DFT results

[the study of a defect (r2SCAN, against HSE06's band edges)] Sn3GeO5 (space group P21), As on Ge's site: defect formation enthalpy at mid-gap E_F under the growth conditions most favourable to the defect = 1.56 eV
[hybrid DFT (HSE06)] SrSiTeO6 (space group P312): E_form = -2.17 eV per atom
[DFT (r2SCAN)] LuAl3C3 (space group No. 194), (0001) face (remark: may be polar): surface energy γ = 1.99 J/m2
[hybrid DFT (HSE06)] Na2ZnNb(PO4)3 (space group No. 9): magnetic moment = 0.00 Bohr magnetons per atom
[vdW-DF3-opt2] Bi2OSe2 (space group No. 129): E_form = -0.70 eV per atom
[DFT (r2SCAN)] Hf32F (space group No. 221), without spin polarization: cell volume per atom = 21.8 Å3/atom
[DFT (r2SCAN)] Mn4Fe3Al2 (space group No. 2), (01-3) face: workfunction = 4.38 eV
[r2SCAN+rVV10] ordered MoTe0.5Se1.5 (space group No. 11): calculated density = 6.99 g/cm^3, decomposition energy ΔE_d (compound minus competing phases) = 14 meV atom⁻¹, E_coh = 4.40 eV per atom
[HSE06 with spin-orbit coupling where it matters, at 300 K] BaCu2SnSe4 (space group Ama2): valence-band DOS effective mass m_d* from HSE06 = 1.03 mₑ
[the study of doping limits (r2SCAN, against HSE06's band edges)] Mg2Si2SbP3 (space group No. 5): E_C − E_F at the n-type doping limit = -0.24 eV, E_F − E_V at the p-type doping limit = 0.17 eV
[r2SCAN, against HSE06's band edges] Ba5Sc6O14 (space group No. 36), Al_{i}: ionization energy of the deepest defect level, measured from the nearer band edge = 1.27 eV
[DFT (r2SCAN)] MgZr2Cu (space group No. 99): cell volume per atom = 19.9 Å3/atom
[DFT (r2SCAN)] Al2Sn2O7 (space group C2/c), (11-1) surface: surface energy γ = 1.23 J/m2
[an optimally tuned hybrid (PBE-based)] Bi2Zr4O11 (space group No. 15): tuned amount of Fock exchange in the short range = 25.1 %, Wannier function spread (tuning orbital) = 1.15 Å²
[the study of a defect (r2SCAN+rVV10, against HSE06's band edges)] RuO4 (space group No. 218), Se_{Ru}: defect formation enthalpy at mid-gap E_F under the growth conditions most favourable to the defect = 2.38 eV
[DFT (r2SCAN)] Ba16WGe16Si15 (space group R3): E_form = -0.43 eV per atom
[r2SCAN+rVV10] NaSnO(AsO4) (space group C2/c): magnetic moment = 0.00 Bohr magnetons per atom
[r2SCAN+rVV10, averaged at 300 K] K3Sc(PO4)2 (space group P-3m1): direction-averaged hole mass = 4.54 mₑ
[DFT (r2SCAN)] TaRu2Be (space group No. 225): calculated density = 12.04 g/cm^3, decomposition energy ΔE_d (compound minus competing phases) = 64 meV atom⁻¹, E_coh = 6.50 eV per atom, DOS at the Fermi level = 0.76 per eV per atom
[DFT (r2SCAN)] Tm2GeO5 (space group No. 62): cell volume per atom = 12.5 Å3/atom
[r2SCANh] TlAg15Ga16Se24S8 (space group No. 1): calculated E_g = 1.59 eV
[r2SCAN+rVV10] CaSn4Te5 (space group I4/mmm): cell volume per atom = 32.1 Å3/atom
[r2SCANh] MgZnSi2As4 (space group No. 82): E_form = -0.36 eV per atom
[the study of adsorption in BEEF-vdW (on RPBE's structures)] Ru2IrO6 (space group No. 150), (10-10) face, slab: large: Bayesian error estimate σ for the adsorption energy of sulfur (BEEF-vdW) = 0.15 eV